Calculated properties

crystal, method, remark, result
"H-transfer step from adsorbed CH3NC(CH3)NCH2 to the Ru(10-15) surface, CH3NC(CH3)NCH2* → CH3NC(CH3)NCH* + H*", harmonic transition-state theory on optB88-vdW//rev-vdW-DF2, the same calculation in rev-vdW-DF2 missed its lab check on barriers, "lg(k_fwd/s⁻¹) at 200 °C 4.6; lg(k_fwd/s⁻¹) at 300 °C 6.0; lg(k_fwd/s⁻¹) at 400 °C 6.9; log10 of the reverse rate constant in s⁻¹ at 300 °C, per site at unit coverages 5.7; log10 of the probability of reaction per surface impingement from the gas at 300 °C 0.0"
decomposition of adsorbed Mo(CH3)Cl to adsorbed MoCl and adsorbed CH3 on the Mo(321) surface, harmonic transition-state theory on r²SCAN+rVV10//rev-vdW-DF2, the same calculation in rev-vdW-DF2 missed its lab check on barriers, "lg(k_fwd/s⁻¹) at 200 °C 10.9; lg(k_fwd/s⁻¹) at 300 °C 11.2; lg(k_fwd/s⁻¹) at 400 °C 11.5; log10 of the reverse rate constant in s⁻¹ at 300 °C, per site at unit coverages 6.8"